Calculated properties

Task: estimate the phonons alone in r2SCAN, at 300 K result for hexagonal Ac-Ga compound AcGa2 (P6/mmm).
Answer: mean free path of electrons at 300 K in r2SCAN 4.2 nm

Task: estimate the phonons alone in r2SCAN, at 300 K result for hexagonal Y-Th-Ga compound YThGa4 (P6/mmm).
Answer: mean free path of electrons at 300 K in r2SCAN 5.4 nm

Q: What does phonons alone in r2SCAN, at 300 K give for tetragonal Li-Pb-Sn compound Li3PbSn2 (P4/mmm)?
A: The mean free path of electrons at 300 K in r2SCAN is 8.6 nm.

Q: What does phonons alone in r2SCAN, at 300 K give for orthorhombic Na-Sn compound NaSn5 (Pmmm)?
A: The mean free path of electrons at 300 K in r2SCAN is 7.0 nm.

Q: What does phonons alone in r2SCAN, at 300 K give for trigonal tantalum nitride Ta2N (P-31m)?
A: The mean free path of electrons at 300 K in r2SCAN is 6.1 nm.

Q: What does phonons alone in r2SCAN, at 300 K give for D022 NbPd3 (I4/mmm)?
A: The mean free path of electrons at 300 K in r2SCAN is 12.0 nm.

Task: estimate the phonons alone in r2SCAN, at 300 K result for hexagonal Ni-In-Ga compound Ni3InGa2 (P6/mmm).
Answer: mean free path of electrons at 300 K in r2SCAN 12.7 nm

Q: What does phonons alone in r2SCAN, at 300 K give for La2OsN4 (I4/mmm)?
A: The mean free path of electrons at 300 K in r2SCAN is 4.4 nm.

Task: estimate the phonons alone in r2SCAN, at 300 K result for tetragonal Sr-Au compound Sr2Au (I4/mmm).
Answer: mean free path of electrons at 300 K in r2SCAN 10.6 nm

Q: What does phonons alone in r2SCAN, at 300 K give for CrB-type NbB (Cmcm)?
A: The mean free path of electrons at 300 K in r2SCAN is 16.2 nm.

Task: estimate the phonons alone in r2SCAN, at 300 K result for cubic Pd-Cu-Zn compound Pd2CuZn (Fm-3m).
Answer: mean free path of electrons at 300 K in r2SCAN 60.4 nm

Task: estimate the phonons alone in r2SCAN, at 300 K result for tetragonal Ni-Al-Sn compound Ni5Al4Sn (P4/mmm).
Answer: mean free path of electrons at 300 K in r2SCAN 10.8 nm

Q: What does phonons alone in r2SCAN, at 300 K give for tetragonal calcium silver silicide CaAg2Si2 (I4/mmm)?
A: The mean free path of electrons at 300 K in r2SCAN is 17.2 nm.

Q: What does phonons alone in r2SCAN, at 300 K give for tetragonal protactinium arsenide PaAs2 (P4/nmm)?
A: The mean free path of electrons at 300 K in r2SCAN is 6.2 nm.

Task: estimate the phonons alone in r2SCAN, at 300 K result for tetragonal rubidium iridium silicide RbIr4Si3 (P4/mmm).
Answer: mean free path of electrons at 300 K in r2SCAN 19.9 nm

Task: estimate the phonons alone in r2SCAN, at 300 K result for 1T-PtTe2.
Answer: mean free path of electrons at 300 K in r2SCAN 8.4 nm

Q: What does phonons alone in r2SCAN, at 300 K give for ThZnSi (P63/mmc)?
A: The mean free path of electrons at 300 K in r2SCAN is 19.1 nm.

Q: What does phonons alone in r2SCAN, at 300 K give for YScSi2H2 (Amm2)?
A: The mean free path of electrons at 300 K in r2SCAN is 14.6 nm.

Q: What does phonons alone in r2SCAN, at 300 K give for tetragonal Th-Zn-Al compound ThZn2Al2 (I4/mmm)?
A: The mean free path of electrons at 300 K in r2SCAN is 12.8 nm.

Task: estimate the phonons alone in r2SCAN, at 300 K result for rhombohedral Li-Mg-Be-Al compound LiMgBe3Al (R3m).
Answer: mean free path of electrons at 300 K in r2SCAN 24.3 nm

Task: estimate the phonons alone in r2SCAN, at 300 K result for Cs2Au (I4/mmm).
Answer: mean free path of electrons at 300 K in r2SCAN 12.9 nm

Q: What does phonons alone in r2SCAN, at 300 K give for hexagonal Mg-In compound Mg2In (P-62m)?
A: The mean free path of electrons at 300 K in r2SCAN is 11.6 nm.

Q: What does phonons alone in r2SCAN, at 300 K give for BaRh2GeAs (I4mm)?
A: The mean free path of electrons at 300 K in r2SCAN is 5.9 nm.

Task: estimate the phonons alone in r2SCAN, at 300 K result for ThCo2B2 (I4/mmm).
Answer: mean free path of electrons at 300 K in r2SCAN 10.8 nm

Q: What does phonons alone in r2SCAN, at 300 K give for rhombohedral Mg-Ni-Be compound Mg2Ni3Be (R-3m)?
A: The mean free path of electrons at 300 K in r2SCAN is 9.9 nm.

Task: estimate the phonons alone in r2SCAN, at 300 K result for hexagonal lutetium nickel zinc germanide Lu3NiZn3Ge2 (P-62m).
Answer: mean free path of electrons at 300 K in r2SCAN 6.5 nm

Q: What does phonons alone in r2SCAN, at 300 K give for cubic Li-Ga compound LiGa3 (Pm-3m)?
A: The mean free path of electrons at 300 K in r2SCAN is 10.4 nm.

Task: estimate the phonons alone in r2SCAN, at 300 K result for tetragonal barium rhodium phosphide BaRh2P2 (I4/mmm).
Answer: mean free path of electrons at 300 K in r2SCAN 4.2 nm

Q: What does phonons alone in r2SCAN, at 300 K give for NiAs-type TiSb?
A: The mean free path of electrons at 300 K in r2SCAN is 5.2 nm.

Q: What does phonons alone in r2SCAN, at 300 K give for tetragonal thorium cobalt germanide ThCoGe3 (I4mm)?
A: The mean free path of electrons at 300 K in r2SCAN is 9.2 nm.

Task: estimate the phonons alone in r2SCAN, at 300 K result for Pt2SnSb (P-6m2).
Answer: mean free path of electrons at 300 K in r2SCAN 8.9 nm

Task: estimate the phonons alone in r2SCAN, at 300 K result for La2PBr2 (P-3m1).
Answer: mean free path of electrons at 300 K in r2SCAN 6.9 nm